Computed values

compound, case, method, remark, Fermi contact term a_iso for ⁶⁷Zn [MHz], principal ⁶⁷Zn HFCC (smallest in magnitude) [MHz], intermediate-magnitude ⁶⁷Zn A-tensor principal component [MHz], principal ⁶⁷Zn HFCC (largest in magnitude) [MHz]
amorphous Ga-Zn oxide (Ga:Zn = 1:2), "Zn atom (neighbours O at 1.92, 2.00, 2.02 and 2.04 Å; nearest metal Zn at 2.74 Å; 2.19 Å from the defect) at an O vacancy (charge +1; the missing O was bonded to 1 Ga and 3 Zn; nearest metals Zn at 1.6 Å, Zn at 1.9 Å, Zn at 2.2 Å, Ga at 3.2 Å and Zn at 3.2 Å)", HSE06 on r²SCAN geometries, not checked against measurements; a learned potential made the glass; the isotropic part lacks core polarization; this form is never the stable one in HSE06, 22.4, 18.2, 20.5, 28.5
amorphous In-Ga-Zn oxide (In:Ga:Zn = 1:1:2), "Zn atom (neighbours O at 1.93, 1.94, 1.97 and 2.33 Å; nearest metal Zn at 2.59 Å; 2.06 Å from the defect) at an O vacancy (charge +1; the missing O was bonded to 1 Ga and 3 Zn; nearest metals Ga at 1.8 Å, Zn at 2.1 Å, Zn at 2.2 Å, Zn at 2.2 Å and In at 2.9 Å)", LAK on r²SCAN geometries, not checked against measurements; a learned potential made the glass; it may ionize in a larger cell; the isotropic part lacks core polarization; this form is never the stable one in HSE06, 39.4, 36.0, 36.6, 45.7
amorphous InGaZnO4, "Zn atom (neighbours O at 1.91, 1.97, 2.07 and 2.11 Å; nearest metal Ga at 2.85 Å; 5.99 Å from the defect) at an O vacancy (charge +1; the missing O was bonded to 2 Ga and 1 Zn; nearest metals Ga at 1.1 Å, Zn at 2.1 Å, Ga at 2.8 Å, Ga at 3.0 Å and Ga at 3.2 Å)", r2SCAN, not checked against measurements; a learned potential made the glass; the isotropic part lacks core polarization; this form is never the stable one in HSE06, -11.6, -6.4, -13.6, -14.9
amorphous ternary oxide containing gallium and zinc in a mole ratio of 1 to 1, "Zn atom (neighbours O at 1.93, 1.98, 1.99 and 2.04 Å; nearest metal Zn at 3.17 Å; 2.86 Å from the defect) at interstitial H (charge 0; as H on metal; nearest metals Zn at 1.7 Å, Zn at 2.4 Å, Ga at 2.6 Å, Zn at 2.9 Å and Ga at 3.0 Å)", r2SCAN, a learned potential made the glass; the isotropic part lacks core polarization; this form is never the stable one in HSE06, -4.0, -3.8, -4.1, -4.1
amorphous ternary oxide containing indium and zinc in a mole ratio of 1 to 3, "Zn atom (neighbours O at 1.90, 1.96 and 1.97 Å; nearest metal Zn at 2.73 Å; 3.1 Å from the defect) at an O vacancy holding one H (charge 0; as H on metal; the missing O was bonded to 2 In and 2 Zn; nearest metals Zn at 2.0 Å, In at 2.1 Å, In at 2.4 Å, Zn at 3.0 Å and Zn at 3.1 Å)", HSE06 on r²SCAN geometries, not checked against measurements; a learned potential made the glass; the isotropic part lacks core polarization; this form is never the stable one in HSE06, 31.4, 21.2, 27.4, 45.8
amorphous ternary oxide containing gallium and zinc in a mole ratio of 1 to 5, "Zn atom (neighbours O at 1.89, 1.89, 1.97 and 2.27 Å; nearest metal Zn at 2.52 Å; 2.69 Å from the defect) at an O vacancy (charge +1; the missing O was bonded to 1 Ga and 3 Zn; nearest metals Ga at 1.7 Å, Zn at 1.9 Å, Zn at 2.2 Å, Zn at 2.7 Å and Zn at 3.3 Å)", r2SCAN, not checked against measurements; a learned potential made the glass; the structure isn't a minimum in HSE06; the isotropic part lacks core polarization; this form is never the stable one in HSE06, -6.7, -6.2, -6.7, -7.2
amorphous 1:2:1 indium-gallium-zinc oxide, "Zn atom (neighbours O at 1.94, 1.97, 2.00, 2.17 and 2.35 Å; nearest metal Zn at 2.89 Å; 2.35 Å from the defect) at interstitial H (charge 0; as unbonded H; nearest metals Zn at 2.3 Å, Ga at 2.5 Å, Zn at 2.7 Å, Ga at 2.7 Å and In at 2.7 Å)", HSE06 on r²SCAN geometries, a learned potential made the glass; the isotropic part lacks core polarization; this form is never the stable one in HSE06, -17.8, -17.1, -17.7, -18.6
amorphous 1:3:6 indium-gallium-zinc oxide, "Zn atom (neighbours O at 1.90, 1.97 and 1.98 Å; nearest metal Ga at 2.79 Å; 1.99 Å from the defect) at an O vacancy (charge +1; the missing O was bonded to 1 Ga and 3 Zn; nearest metals Ga at 1.6 Å, Zn at 2.0 Å, Zn at 2.0 Å, Zn at 2.6 Å and Zn at 3.5 Å)", r2SCAN, not checked against measurements; a learned potential made the glass; the isotropic part lacks core polarization; this form is never the stable one in HSE06, 76.8, 65.5, 73.6, 91.4
amorphous ternary oxide containing indium and zinc in a mole ratio of 5 to 1, "Zn atom (neighbours O at 1.94, 1.96 and 1.96 Å; nearest metal In at 2.77 Å; 2.12 Å from the defect) at an O vacancy (charge +1; the missing O was bonded to 2 In and 1 Zn; nearest metals In at 1.6 Å, Zn at 2.1 Å, In at 2.5 Å, In at 2.6 Å and Zn at 2.7 Å)", HSE06 on r²SCAN geometries, not checked against measurements; a learned potential made the glass; it may ionize in a larger cell; the isotropic part lacks core polarization; this form is never the stable one in HSE06, 83.6, 75.9, 78.0, 97.0
amorphous ternary oxide containing indium and zinc in a mole ratio of 1 to 5, "Zn atom (neighbours O at 1.89, 2.00, 2.01 and 2.02 Å; nearest metal Zn at 2.82 Å; 2.85 Å from the defect) at interstitial H (charge 0; as H on metal; nearest metals Zn at 1.7 Å, Zn at 1.7 Å, Zn at 2.5 Å, Zn at 2.9 Å and Zn at 3.0 Å)", LAK on r²SCAN geometries, a learned potential made the glass; the structure isn't a minimum in HSE06; the isotropic part lacks core polarization; this form is never the stable one in HSE06, -9.0, -8.4, -8.9, -9.7
amorphous In-Ga-Zn oxide (In:Ga:Zn = 2:1:3), "Zn atom (neighbours O at 1.95, 1.98, 2.01 and 2.06 Å; H at 1.88 Å; nearest metal Zn at 2.87 Å; 1.88 Å from the defect) at interstitial H (charge 0; as H on metal; nearest metals Zn at 1.8 Å, Zn at 1.9 Å, Zn at 2.6 Å, Ga at 2.6 Å and Zn at 3.0 Å)", HSE06 on r²SCAN geometries, a learned potential made the glass; the structure isn't a minimum in HSE06; the isotropic part lacks core polarization; this form is never the stable one in HSE06, -34.6, -23.1, -37.4, -43.2
amorphous In-Zn oxide (In:Zn = 1:2), "Zn atom (neighbours O at 1.95, 1.96, 1.98 and 2.04 Å; nearest metal Zn at 2.74 Å; 3.92 Å from the defect) at an O vacancy holding one H (charge 0; as H on metal; the missing O was bonded to 4 Zn; nearest metals Zn at 1.7 Å, Zn at 1.8 Å, Zn at 2.3 Å, Zn at 3.2 Å and Zn at 3.4 Å)", LAK on r²SCAN geometries, not checked against measurements; a learned potential made the glass; the isotropic part lacks core polarization; this form is never the stable one in HSE06, -9.7, -5.3, -11.6, -12.2
amorphous 1:3:2 indium-gallium-zinc oxide, "Zn atom (neighbours O at 1.90, 1.99, 2.03 and 2.09 Å; nearest metal Ga at 3.03 Å; 4.69 Å from the defect) at an O vacancy holding one H (charge 0; as H on metal; the missing O was bonded to 1 In, 1 Ga and 1 Zn; nearest metals Zn at 1.9 Å, In at 2.2 Å, Ga at 2.9 Å, Zn at 3.3 Å and Zn at 3.7 Å)", r2SCAN, not checked against measurements; a learned potential made the glass; the isotropic part lacks core polarization; this form is never the stable one in HSE06, 14.4, 13.4, 13.8, 15.9
amorphous 10:1:1 indium-gallium-zinc oxide, "Zn atom (neighbours O at 2.00, 2.02, 2.03, 2.10 and 2.17 Å; H at 1.83 Å; nearest metal Ga at 2.75 Å; 1.83 Å from the defect) at interstitial H (charge 0; as H on metal; nearest metals Zn at 1.8 Å, In at 2.4 Å, Ga at 2.7 Å, In at 3.0 Å and Ga at 3.1 Å)", HSE06 on r²SCAN geometries, a learned potential made the glass; the isotropic part lacks core polarization; this form is never the stable one in HSE06, -23.9, -10.8, -28.7, -32.3
amorphous In-Ga-Zn oxide (In:Ga:Zn = 5:1:3), "Zn atom (neighbours O at 1.95, 1.96 and 1.97 Å; nearest metal Zn at 2.69 Å; 1.88 Å from the defect) with the most spin in its sphere at an O vacancy (charge +1; the missing O was bonded to 3 In and 1 Zn; nearest metals Zn at 1.9 Å, In at 2.1 Å, In at 2.2 Å, In at 2.8 Å and Zn at 3.0 Å)", LAK on r²SCAN geometries, not checked against measurements; a learned potential made the glass; it may ionize in a larger cell; the isotropic part lacks core polarization; this form is never the stable one in HSE06, 261, 251, 253, 279
amorphous ternary oxide containing gallium and zinc in a mole ratio of 2 to 1, "Zn atom (neighbours O at 1.95, 1.95, 1.99 and 2.03 Å; nearest metal Ga at 2.93 Å; 2.83 Å from the defect) at interstitial H (charge 0; as H on metal; nearest metals Zn at 1.8 Å, Zn at 1.9 Å, Zn at 2.8 Å, Zn at 3.1 Å and Ga at 3.3 Å)", r2SCAN, a learned potential made the glass; the isotropic part lacks core polarization; this form is never the stable one in HSE06, -3.6, -3.3, -3.5, -3.9
amorphous ternary oxide containing indium and zinc in a mole ratio of 1 to 1, "Zn atom (neighbours O at 1.94, 1.99, 2.07 and 2.21 Å; H at 1.78 Å; nearest metal In at 3.05 Å; 1.78 Å from the defect) at interstitial H (charge 0; as H on metal; nearest metals Zn at 1.7 Å, Zn at 1.8 Å, In at 2.4 Å, Zn at 3.2 Å and In at 3.3 Å)", LAK on r²SCAN geometries, a learned potential made the glass; the structure isn't a minimum in HSE06; the isotropic part lacks core polarization; this form is never the stable one in HSE06, -39.9, -31.6, -34.1, -53.9
amorphous 1:1:4 indium-gallium-zinc oxide, "Zn atom (neighbours O at 1.91, 1.94, 1.97 and 2.08 Å; nearest metal Zn at 2.92 Å; 3.63 Å from the defect) at interstitial H (charge 0; as H on metal; nearest metals Zn at 1.8 Å, Zn at 1.9 Å, Zn at 2.9 Å, Zn at 2.9 Å and Ga at 3.2 Å)", r2SCAN, a learned potential made the glass; the isotropic part lacks core polarization; this form is never the stable one in HSE06, -3.0, -0.3, -3.6, -5.0
amorphous 2:1:1 indium-gallium-zinc oxide, "Zn atom (neighbours O at 1.87, 1.93 and 2.04 Å; nearest metal Zn at 2.68 Å; 1.93 Å from the defect) at an O vacancy (charge +1; the missing O was bonded to 2 In and 2 Zn; nearest metals Zn at 1.8 Å, Zn at 1.9 Å, In at 2.0 Å, In at 2.4 Å and Ga at 3.7 Å)", LAK on r²SCAN geometries, not checked against measurements; a learned potential made the glass; it may ionize in a larger cell; the isotropic part lacks core polarization; this form is never the stable one in HSE06, 104, 97.0, 102, 113
amorphous ternary oxide containing gallium and zinc in a mole ratio of 5 to 1, "Zn atom (neighbours O at 1.93, 1.97, 2.01, 2.18 and 2.37 Å; nearest metal Ga at 2.95 Å; 4.99 Å from the defect) at an O vacancy holding one H (charge 0; as H on metal; the missing O was bonded to 2 Ga and 1 Zn; nearest metals Ga at 1.9 Å, Ga at 2.0 Å, Zn at 2.3 Å, Ga at 3.2 Å and Ga at 3.3 Å)", r2SCAN, not checked against measurements; a learned potential made the glass; it may ionize in a larger cell; the isotropic part lacks core polarization; this form is never the stable one in HSE06, 25.8, 25.0, 25.2, 27.1